Computed values

TaIrZn (space group Cmcm) by r²SCAN → average QTAIM atomic volume of Ta 13.4 Å^3, average QTAIM atomic volume of Ir 21.5 Å^3, average QTAIM atomic volume of Zn 12.1 Å^3